{"formula": "Bi4S7Sn", "sg": "P2_1/m", "xc": "r2SCAN+rVV10", "second-order elastic constant C46 [GPa]": 1.5}
{"formula": "Cr2RuV", "sg": "F-43m", "xc": "r2SCAN", "second-order elastic constant C11 [GPa]": 317, "second-order elastic constant C12 [GPa]": 87.5, "second-order elastic constant C44 [GPa]": 92.0}
{"formula": "C8H7NdO9", "sg": "P-1", "xc": "r2SCAN+rVV10", "second-order elastic constant C11 [GPa]": 95.0, "second-order elastic constant C12 [GPa]": 16.3, "second-order elastic constant C13 [GPa]": 16.6, "second-order elastic constant C22 [GPa]": 70.0, "second-order elastic constant C23 [GPa]": 39.1, "second-order elastic constant C33 [GPa]": 58.4}
{"formula": "RbGa3S5", "sg": "P21/c", "xc": "r2SCAN+rVV10", "second-order elastic constant C46 [GPa]": 2.9}
{"formula": "Ge2La2Sc", "sg": "Immm", "xc": "r2SCAN", "second-order elastic constant C11 [GPa]": 130, "second-order elastic constant C12 [GPa]": 38.9, "second-order elastic constant C13 [GPa]": 43.8, "second-order elastic constant C22 [GPa]": 99.3, "second-order elastic constant C23 [GPa]": 41.2, "second-order elastic constant C33 [GPa]": 116}
{"formula": "AlAsNi4Pd", "sg": "P4/mmm", "xc": "r2SCAN", "second-order elastic constant C11 [GPa]": 274, "second-order elastic constant C12 [GPa]": 138, "second-order elastic constant C13 [GPa]": 142, "second-order elastic constant C33 [GPa]": 282, "second-order elastic constant C44 [GPa]": 108, "second-order elastic constant C66 [GPa]": 96.0}
{"formula": "Cu2Ir3", "sg": "R-3m", "xc": "r2SCAN", "second-order elastic constant C11 [GPa]": 533, "second-order elastic constant C12 [GPa]": 185, "second-order elastic constant C13 [GPa]": 159, "second-order elastic constant C33 [GPa]": 440, "second-order elastic constant C44 [GPa]": 93.5, "second-order elastic constant C14 [GPa]": -32.7}
{"formula": "KZn(HPO4)(H2PO4)·H2O", "sg": "P-1", "xc": "r2SCAN", "second-order elastic constant C45 [GPa]": -5.3, "second-order elastic constant C46 [GPa]": -1.3, "second-order elastic constant C56 [GPa]": -3.8}